Simulation summary

Task: estimate the binary-encounter-Bethe (BEB) theory on Hartree-Fock orbitals with an ωB97M-V threshold result for gaseous Ti(allyl)Cl3 (name: (allyl)trichlorotitanium) (remark: not checked against measurements; Hartree-Fock's electronic state may differ from DFT's).
Answer: electron-impact ionization rate constant (Maxwellian EEDF, T$_{e}$ = 2 eV) 3.5e-16 m³/s, electron-impact ionization rate constant (Maxwellian EEDF, T$_{e}$ = 3 eV) 3.2e-15 m³/s, electron-impact ionization rate constant (Maxwellian EEDF, T$_{e}$ = 5 eV) 2.3e-14 m³/s and electron-impact ionization rate constant (Maxwellian EEDF, T$_{e}$ = 10 eV) 1.3e-13 m³/s

Q: What does ωB97M-V/SMD//B3LYP-D4 with 12 explicit outer waters give for the aqueous equilibrium [MoO3(C2H4NO2)(H2O)]⁻ ⇌ [MoO3(C2H4NO2)(OH)]²⁻ + H⁺ (ligand, in any protonation state: glycinate) (remark: this method missed its lab check; the method's mean absolute error on like measurements is 1.6 log units)?
A: The negative base-10 logarithm of the acid dissociation constant at 25 °C is 12.9 and the standard reaction free energy ΔG° at 25 °C is 73.6 kJ/mol.

Task: estimate the rev-vdW-DF2//r²SCAN+rVV10 result for the reaction HfCp(NMe2)3 → C11H22HfN3* + H* (by C-H scission; HfCp(NMe2)3 = (cyclopentadienyl)tris(dimethylamido)hafnium) at a full inhibitor layer of butylphosphonic acid (bound by BuPO3H2 → PC4H10O3* + ½ H2; 5.7 per nm²), less one molecule per cell, on bare Ru(0001) (1.57 nm² cell) (remark: not checked against measurements; from a constrained structure, not a true saddle; the reference layer relaxed to a lower form).
Answer: E$_{TS}$ relative to the separated reactants 4.85 eV, ΔE‡ (from the adsorbed state) 5.41 eV and inhibitor-induced shift in transition-state energy (inhibited minus uninhibited surface, each at its best site) 7.18 eV

Task: estimate the DFT (r2SCAN) result for an O atom (bonded to 1 In, 2 Ga and 1 Zn; 3.40 Å from the defect) at interstitial H (charge -1; as a hydroxyl; nearest metals Ga at 2.4 Å, Zn at 2.4 Å, Ga at 2.6 Å, In at 2.8 Å and Zn at 2.9 Å) in amorphous In-Ga-Zn-O (In:Ga:Zn = 2:2:1) (remark: not checked against measurements; a learned potential made the glass; it may ionize in a larger cell; metals trap two of the electrons, and in HSE06 such forms are almost never as stable as charge +1; without the cell's charged background, about 0.2 eV higher per unit of positive charge; with the core hole its sign may differ).
Answer: O 1s binding energy shift in the initial-state approximation, relative to the O mean in the pristine film 0.79 eV and initial-state O 1s core-level binding energy shift relative to the same atom in the defect-free structure 0.17 eV

Q: What does scalar-relativistic r²SCAN give for the Al–Sc pair (neutral atoms, isolated) (classical trajectories on the repulsive branch of the lowest potential curve found, at the stated c.m. energy) (remark: not checked against measurements)?
A: The momentum-transfer cross section at 100 eV is 3.24 Å², the momentum-transfer cross section at 300 eV is 1.75 Å², the momentum-transfer cross section at 1000 eV is 0.760 Å² and the momentum-transfer cross section at 3000 eV is 0.333 Å².

Q: What does DFT (r2SCAN) give for the Ru_Cu–S_Cu defect pair in cubic Cu (#225) (108-site supercell, pair separation 4.48 Å, lattice-site separation 4.37 Å, 2 common host neighbors)?
A: The closest S-Cu contact is 2.49 angstrom and the distance of the sulfur atom from its nominal lattice position is 0.10 angstrom.

Task: estimate the DFT (r2SCAN) result for S substituting for Si at the coincidence interface of Si-terminated CoSi2(111) with bcc Ta(110) (one solute atom per 1.22 nm², matched at 5:8 surface cells, rotated by 24.7°, Ta strained by 0.5% and -1.5%) (remark: not checked against measurements; an idealized interface, with no sites tried inside the Ta).
Answer: impurity segregation energy at the most favourable site with respect to a substitutional lattice site in bulk CoSi$_{2}$ (negative = exothermic) -0.95 eV

Q: What does scalar-relativistic LDA give for the V–W pair (neutral atoms, isolated) (classical trajectories on the repulsive branch of the lowest potential curve found, at the stated c.m. energy) (remark: not checked against measurements)?
A: The momentum-transfer cross section at 100 eV is 3.76 Å², the momentum-transfer cross section at 300 eV is 2.54 Å², the momentum-transfer cross section at 1000 eV is 1.49 Å² and the momentum-transfer cross section at 3000 eV is 0.809 Å².